DFT (PBEsol) gives Mg3GeC2N6 in C2/m a mean high-frequency relative permittivity of 4.139 and a polarization-averaged long-wavelength refractive index of 2.034. DFT (PBEsol) gives monoclinic Al₄InP₂Sb₃ in Cm (remark: doubtful) a mean high-frequency relative permittivity of 11.85 and a polarization-averaged long-wavelength refractive index of 3.443. DFT (PBEsol) gives rhombohedral strontium zirconium oxide in R-3 a mean high-frequency relative permittivity of 4.070, a polarization-averaged long-wavelength refractive index of 2.018 and a double refraction (n_e − n_o) of -0.122. DFT (PBEsol) predicts that tetragonal Cd₄MgSeTe₄ in I-4m2 (remark: doubtful) has a mean high-frequency relative permittivity of 7.952 and a polarization-averaged long-wavelength refractive index of 2.820. HLE16 gives SrNiTeO6 in P312 (remark: doubtful) a mean high-frequency relative permittivity of 5.359 and a polarization-averaged long-wavelength refractive index of 2.315. DFT (PBEsol) gives GaAl3P3Sb in Pmm2 (on the lattice of GaAl3P3As) (remark: doubtful) a mean high-frequency relative permittivity of 9.892 and a polarization-averaged long-wavelength refractive index of 3.145. r²SCAN+D3(BJ)-ATM predicts that monoclinic Br₂O₂Sr₂Zn in C2/m (+1% biaxial strain in (100), no Poisson relaxation) has a mean high-frequency relative permittivity of 3.465 and a polarization-averaged long-wavelength refractive index of 1.861. DFT (r2SCAN) predicts that triclinic Br₅ClCsLiTe in P1 has a mean high-frequency relative permittivity of 3.257 and a polarization-averaged long-wavelength refractive index of 1.805. DFT (PBEsol) predicts that Fr2LuAgI3Br3 in Fmm2 has a mean high-frequency relative permittivity of 4.302 and a polarization-averaged long-wavelength refractive index of 2.074. DFT (LDA) gives cubic silver tetracyanoborate in P-43m (ε = -3% along [001], all other strain components zero) a mean high-frequency relative permittivity of 2.603, a polarization-averaged long-wavelength refractive index of 1.613 and a double refraction (n_e − n_o) of -0.015. DFT (r2SCAN) gives LaLuCu2O2Se2 in P4mm (+2% biaxial strain in the (100) plane, other dimensions held) (remark: doubtful) a mean high-frequency relative permittivity of 7.291 and a polarization-averaged long-wavelength refractive index of 2.700. DFT (r2SCAN) predicts that orthorhombic calcium trisulfide in Aea2 (remark: doubtful) has a mean high-frequency relative permittivity of 5.506 and a polarization-averaged long-wavelength refractive index of 2.347. DFT (PBEsol) predicts that monoclinic B₂InN₆Sc₂Y in Cm (remark: doubtful) has a mean high-frequency relative permittivity of 8.180 and a polarization-averaged long-wavelength refractive index of 2.860. LDA+U gives ilmenite-type ZnSiO3 in R-3 (at 10 GPa) a mean high-frequency relative permittivity of 3.633, a polarization-averaged long-wavelength refractive index of 1.906 and a double refraction (n_e − n_o) of 0.021. In experiments on ZnSiO3 (amorphous) at ambient pressure, the refractive index is 1.65 (at 589 nm). DFT (LDA) gives rhombohedral MgO₆SiY₂ in R-3 a mean high-frequency relative permittivity of 4.235, a polarization-averaged long-wavelength refractive index of 2.058 and a double refraction (n_e − n_o) of -0.044. r²SCAN+D4 gives triclinic AsN₄O₄Sb₃ in P1 a mean high-frequency relative permittivity of 3.895 and a polarization-averaged long-wavelength refractive index of 1.974.